Computed values

Calculations on Ho3Cu4Si4 (Immm, no. 71) with r2SCAN meta-GGA yield an electric field gradient (EFG) V_zz at copper nuclei of -2.05 ×10²¹ V/m², a η of the EFG at Cu of 0.64, an abs(C_Q) for Cu of 10.9 MHz and a highest Cu NQR frequency of 5.82 MHz.
Calculations on RuPdGaAl (Pmmm, no. 47) with r2SCAN meta-GGA yield an electric field gradient (EFG) V_zz at aluminum nuclei of 1.48 ×10²¹ V/m², a η of the EFG at Al of 0.12, an abs(C_Q) for Al of 5.24 MHz and a highest Al NQR frequency of 1.57 MHz.
Calculations on HfTiAs2Te2 (Imm2, no. 44) with r2SCAN meta-GGA yield an electric field gradient (EFG) V_zz at hafnium nuclei of -9.55 ×10²¹ V/m², a η of the EFG at Hf of 0.28, an abs(C_Q) for Hf of 778 MHz, a highest Hf NQR frequency of 165 MHz, an electric field gradient (EFG) V_zz at titanium nuclei of -2.26 ×10²¹ V/m² and a η of the EFG at Ti of 0.01.
Calculations on LaPdZnGe2 (I-4m2, no. 119) with r2SCAN meta-GGA yield an electric field gradient (EFG) V_zz at germanium nuclei of 7.21 ×10²¹ V/m², a η of the EFG at Ge of 0.41, an abs(C_Q) for Ge of 34.2 MHz and a highest Ge NQR frequency of 5.62 MHz.